WCaSr2N4 (Pmn2_1, orthorhombic), Ta_W, 1 in 4; DD-RSH-CAM; calculated widest gap near the Fermi level 1.893 eV; calculated gap between filled and empty levels 1.794 eV; net spin moment of the cell 1 μB; largest spin moment on one atom 0.518 μB